DFT results

| Formula | Space group | Theory | Result |
|---|---|---|---|
| rhombohedral V2Mo3 | R-3m | r²SCAN | mean V Bader volume 10.9 Å^3; mean Mo Bader volume 17.0 Å^3 |
| trigonal Th2CH | P3m1 | r²SCAN | mean Th Bader volume 26.3 Å^3; mean C Bader volume 16.5 Å^3; mean H Bader volume 8.3 Å^3 |
| Ca5Ag | Pnma | r²SCAN | mean Ca Bader volume 30.8 Å^3; mean Ag Bader volume 71.6 Å^3 |
| orthorhombic La3Mg11 | Immm | r²SCAN | mean La Bader volume 31.1 Å^3; mean Mg Bader volume 25.5 Å^3 |
| orthorhombic La11Au4In9 | Cmmm | r²SCAN | mean La Bader volume 24.9 Å^3; mean Au Bader volume 29.2 Å^3; mean In Bader volume 33.6 Å^3 |
| Hf | Cmcm | r²SCAN | mean Hf Bader volume 22.2 Å^3 |
| Y2ZrIr4Ga3 | P-4m2 | r²SCAN | mean Y Bader volume 15.5 Å^3; mean Zr Bader volume 14.2 Å^3; mean Ir Bader volume 25.1 Å^3; mean Ga Bader volume 14.2 Å^3 |
| tetragonal Rb2HfI5Br | I4mm | r2SCAN+rVV10 | mean Rb Bader volume 31.6 Å^3; mean Hf Bader volume 13.6 Å^3; mean I Bader volume 49.4 Å^3; mean Br Bader volume 41.2 Å^3 |